Calculated properties

Formula & System & Method & Remark & Result \\
\hline
amorphous InGaZnO$_{4}$ with a low mass density of 5.24 g cm⁻³ & Zn atom (neighbours O at 1.88, 1.89 and 1.91 Å; nearest metal Ga at 3.02 Å; 2.06 Å from the defect) at an O vacancy (charge +1; the missing O was bonded to 2 Ga and 1 Zn; nearest metals Ga at 1.8 Å, Zn at 2.1 Å, Ga at 2.5 Å, In at 3.4 Å and In at 3.7 Å) & HSE06 on r2SCAN geometries & a learned potential made the glass; this form is never the stable one in HSE06 & N$_{s}$↑ − N$_{s}$↓ in the atom's PAW sphere 0.002 electrons; p-projected spin density integrated over the atomic PAW sphere 0.011 electrons; d-projected spin population within the atomic PAW sphere 0.012 electrons \\
tetragonal (P42/nmc) Hf0.5Zr0.5O2 & clamped to the polar phase's (111) plane at -2% biaxial strain, in its own lowest orientation, one quasi-random Hf16Zr16O64 cell & r2SCAN+rVV10 & the tetragonal cell is distorted, and is tetragonal only on average & mean Hf charge state from Bader partitioning, positive for electron loss 2.73 e; mean Zr charge state from Bader partitioning, positive for electron loss 2.69 e; mean O charge state from Bader partitioning, positive for electron loss -1.35 e \\
the reaction cyclo[C(CH3)CH2CH2CH2CH]* → cyclo[C(CH3)CH2CH2CHCH]* + H* on Sc/Si-terminated ScSi(010) (axes c < a < b) & - & r2SCAN+rVV10//rev-vdW-DF2 & the same calculation in rev-vdW-DF2 missed its lab check; the program warned about an electronic state & transition-state energy relative to the adsorbed reactant 0.72 eV; transition-state energy referenced to the vapour-phase reactant -0.20 eV \\
adsorbate-free (010) face of NiSi (Miller indices referred to the Pnma cell with b shortest) & (dimethylamino)trimethylsilane adsorbed, in-plane cell area 1.13 nm² & optB88-vdW//r2SCAN+rVV10 & not checked against measurements; the slab has a lower form & energy change on adsorption of the intact molecule (negative if bound) -1.33 eV \\
unsupported (100) nanosheet comprising 8 cationic layers of t-HfO$_{2}$ (P42/nmc) & planes indexed in a 3.6 × 3.6 × 5.2 Å lattice, strained by -1.5% along both in-plane axes, bare surfaces & r2SCAN+rVV10 & not checked against measurements; the film left that phase as it relaxed, and what it became depends on the search; the k-mesh can miss a band edge & mean ionization potential (IP) of the top and bottom surfaces 5.83 eV; electron affinity χ (two-surface average) 1.70 eV; calculated band gap (counting any surface states) 4.13 eV \\
Σ13 (31-40)[0001] symmetric tilt grain boundary in hcp Os & - & LAK + Landauer transport & the same calculation in r2SCAN missed its lab check & specific resistance 1.19 fΩ m²; mean reflection coefficient for electrons 56.7 %; specific Landauer conductance (per unit area) 0.4788 ×10¹⁵ S/m² \\
Re(0001) with 3.8 Cl per nm² on its terrace & etch step *ReCl + *Cl → ReCl2(g) (the Re is an adatom, and takes Cl from the terrace), 1.05 nm² cell & transition-state theory on r2SCAN+rVV10 & not checked against measurements; a higher saddle may lie on the way; the products lie above the transition state & log10[k(25 °C)/s⁻¹] for crossing the barrier 1.8; log10[k(250 °C)/s⁻¹] for crossing the barrier 6.6; log10[k(600 °C)/s⁻¹] for crossing the barrier 9.1 \\
TiN(100) (clean surface) & tricarbonyl(trimethylenemethane)ruthenium adsorbed on a full inhibitor layer of ethanol (bound by EtOH → C2H5O* + ½ H2; 6.7 per nm²), less one molecule per cell,, in-plane cell area 1.78 nm² & r2SCAN+rVV10 & not checked against measurements & energy change on adsorption of the intact molecule (negative if bound) -0.60 eV \\